Calculated properties

rev-vdW-DF2 predicts that H abstraction from (CH<sub>3</sub>)<sub>3</sub>CNH<sub>2</sub>* forming CH<sub>3</sub>C(CH<sub>2</sub>)(CH<sub>3</sub>)NH<sub>2</sub>* and H* on Ir(111) functionalized with 3.1 acac per nm² (1.61 nm² cell, acac: acetylacetonate) (remark: the layer has a lower arrangement that the search missed; the layer rearranges into a higher form than its reference, and a lower one may exist; the search may have missed a lower arrangement of the layer) has a C-H distance in the transition state (breaking bond) of 1.50 Å, a magnitude of the transition state's imaginary frequency (rigid slab) of 867 cm-1, a net Bader charge on the adsorbate in the transition state of 0.24 e and a zero-point correction to the forward barrier of -0.14 eV.